| formula | system | functional | remark | result |
|---|---|---|---|---|
| fluorinated α-Al2O3(0001), with 15.3 F per nm² | ligand transfer F* + CH3COCl → Cl* + CH3COF, which hands Cl to a top Al atom (originally bonded to 3 O and 3 F), 1.37 nm² cell | RPBE//r2SCAN+rVV10 | not checked against measurements; a surface atom is also pulled from its site | energy of the adsorbed products relative to the separated reactants, before desorption 2.04 eV |
| the reaction Cu(hfac)(vtms)* → Cu(hfac)* + vtms* on Al/Cu-terminated θ-CuAl2(101) | hfac: hexafluoroacetylacetonate, vtms: vinyltrimethylsilane, SiC5H12 | r2SCAN+rVV10//rev-vdW-DF2 | this method puts whole depositions too far uphill | energy change of the surface reaction, each species adsorbed on its own -1.03 eV |
| scission of surface-bound CCHCHCHCC into surface-bound CCHCHCHC and a carbon adatom on the Al/Ru termination of RuAl(110) | - | RPBE//rev-vdW-DF2 | not checked against measurements | energy change of the surface reaction, each species adsorbed on its own -0.43 eV |
| SiBr2I* scission to SiBrI* + Br* on Si-terminated ZrSi2 (021) (axis convention c < a < b) | - | r2SCAN+rVV10//rev-vdW-DF2 | not checked against measurements | energy change of the surface reaction, each species adsorbed on its own -0.93 eV |